DFT results

At the HSE06 (relaxed in HSE06) level, O_i in a-InGaZnO4 (quench rate 3 K/ps) (site of a peroxide dumbbell at defect charge 0, one O lying 1.92 Å from Ga and 2.22 Å from In, its partner 1.94 Å from Ga and 2.14 Å from In) (remark: a learned potential made the glass; not checked against measurements, and a related check on crystals missed; one site in one model) shows a transition level below conduction band (0/-1) of 0.35 eV, a transition level below conduction band (-1/-2) of 0.95 eV, a transition level above valence band (0/-2) of 1.99 eV, a transition level above valence band (0/-1) of 2.29 eV and a transition level above valence band (-1/-2) of 1.69 eV.
According to hybrid DFT (HSE06), V_O in a-In-Ga-Zn-O (In:Ga:Zn = 3:2:1) (174-atom cell, configuration 2) (remark: a learned potential made the glass; not checked against measurements; the RPA puts such levels lower in energy; corrected for the glass's own relaxation) has a transition level below conduction band (+2/0, between each charge's most stable site) of 0.03 eV.
At the DFT (r2SCAN) level, chlorine incorporated in place of oxygen in an amorphous In-Ga-O network (In-to-Ga ratio of 2 to 1) (O site, originally CN = 4 with r(Ga–O) = 1.87, 1.89 Å and r(In–O) = 2.41, 2.47 Å) (remark: a learned potential made the glass; not checked against measurements; one site in one model; in a larger cell the conduction band may take its electrons) shows a transition level below conduction band (+1/-1) of -0.84 eV.
At the HISS level, nitrogen incorporated in place of oxygen in an amorphous In-Ga-O network (In-to-Ga ratio of 1 to 2) (at an O site originally bonded to Ga at 1.79 Å, Ga at 1.83 Å) (remark: a learned potential made the glass; not checked against measurements, and a related check on crystals missed; one site in one model) shows a transition level below conduction band (+1/-1) of 1.20 eV and a transition level above valence band (+1/-1) of 2.81 eV.